Within r2SCAN+rVV10, monoclinic ZrMo<sub>2</sub>S<sub>8</sub> (C2/m) is found to have a volume of 22.8 Å³ per atom. Within DFT (r2SCAN), cubic LiNbRuSi (F-43m) is found to have a mean electron mass of 0.31 electron masses. orthorhombic W<sub>4</sub>Ru<sub>2</sub>CoCu (Amm2) was studied in DFT (PBEsol), where its density of states within about 0.2 eV of the Fermi level equals 0.719 states/eV per atom. Within DFT (PBEsol), ZnHfO3 (Pnma) is found to have a volume of 11.2 Å³ per atom. TaW7 (C2/m) (+0.8% uniaxial strain along [100]) was studied in hybrid DFT (HSE06), where its computed band gap equals 0.00 eV. Within MACE-MPA-0 (machine-learned potential), trigonal CaMgCu<sub>2</sub>Sb<sub>2</sub> (P-3m1) is found to have an elastic constant C44 of 15.83 GPa, a Poisson's ratio (Hill average) of 0.329, a longitudinal speed of sound in a polycrystal of 3.843 km/s, a transverse speed of sound in a polycrystal of 1.941 km/s and an elastic Debye temperature of 232.7 K. triclinic C<sub>7</sub>H<sub>10</sub>NO<sub>5</sub>P (P-1) was studied in HSE06+D3(BJ), where its computed smallest direct gap equals 4.810 eV. orthorhombic PdHgIn<sub>4</sub> (Imma) was studied in DFT (r2SCAN), where its volume equals 24.3 Å³ per atom. orthorhombic Cs<sub>2</sub>PtBi<sub>2</sub> (Cmcm) was studied in DFT (r2SCAN), where its shear modulus (Hill average) equals 5.81 GPa, its Young's modulus (Hill average) equals 15.33 GPa, its Poisson's ratio (Hill average) equals 0.320, its longitudinal speed of sound in a polycrystal equals 1.775 km/s and its transverse speed of sound in a polycrystal equals 0.914 km/s. Within hybrid DFT (HSE06), CoNi3GeSi3 (R3) (+1.5% biaxial strain in the (0001) plane) is found to have a computed band gap of 0.00 eV. Within HSE06+D3(BJ), C16H22Br6F2P2Sn (P-1) is found to have a computed smallest direct gap of 2.573 eV and a hole mass (harmonic mean over directions) of 3.324 m_e. Within DFT (r2SCAN), orthorhombic Pt<sub>3</sub>Ge (Imma) is found to have an energy of formation of -0.31 eV per atom. triclinic C<sub>22</sub>H<sub>12</sub>S<sub>4</sub> (P-1) was studied in SCC-DFTB+LJ (tight binding) (remark: doubtful), where its hole mass (harmonic mean over directions) equals 4.425 m_e. tetragonal InAlTe<sub>2</sub> (I4/mcm) was studied in PET-OMAD-S (machine-learned potential), where its volume equals 28.9 Å³ per atom. tetragonal In<sub>2</sub>CS (I-42d) (uniaxially strained by +4.5% along [110], zero transverse strain) was studied in hybrid DFT (HSE06), where its mean distance to the nearest neighbour equals 2.301 Å, its shortest distance from In to its first shell of neighbours equals 2.190 Å and its longest distance from In to its first shell of neighbours equals 2.204 Å. hexagonal CaPt<sub>3</sub>Si<sub>2</sub> (P6/mmm) (in the CaNi<sub>3</sub>Si<sub>2</sub> lattice) was studied in DFT (LDA), where its density of states within about 0.2 eV of the Fermi level equals 0.350 states/eV per atom.